Y4ScSe4 (I4/m), La substituting for Y, 1 in 16 by DFT (PBEsol) -> substitution energy E$_{sub}$ -0.07 eV
GaAgSTe (No. 9), Zn-on-Ga substitution, 1 in 8 by r2SCAN+SOC (remark: doubtful: it includes the strain energy of another functional's geometry) -> substitution energy E$_{sub}$ 0.53 eV